Within DFT (PBEsol), Ag solute at the Σ5 (210)[001] STGB in bcc W (1.11 solute atoms per nm²) (remark: the same calculation in r2SCAN missed its lab check) is found to have a segregation energy at the most stable site, relative to the most stable site in bulk W (negative = bound) of -1.32 eV.